First-principles data

[HISS + transition-state theory with r2SCAN prefactors] interstitial H in amorphous InGaZnO4 of low density (4.75 g/cm³), 168-atom sample no. 5 (remark: a learned potential made the glass; the activation energy is too high, to judge by measurements): activation energy of the defect's diffusivity (charge +1, 100 to 400 °C) = 1.58 eV, log10 of the diffusivity's Arrhenius prefactor in cm²/s (charge +1, 100 to 400 °C) = -1.0